Simulation summary

Crystal, Case, Method, Remark, Net spin on all the C atoms [electrons], Net spin on all the F atoms [electrons], Net spin on all the N atoms [electrons], Net spin on all the Si atoms [electrons]
4H-SiC, "N atom occupying a C lattice site adjacent to F at an interstitial site (N_C–F_i), 4H, k site of the C sublattice, charge state +1 with S = 1/2, near-Cs symmetry", r²SCAN on HSE06 geometries, this charge is never the stable one, 0.28, 0.08, 0.61, 0.03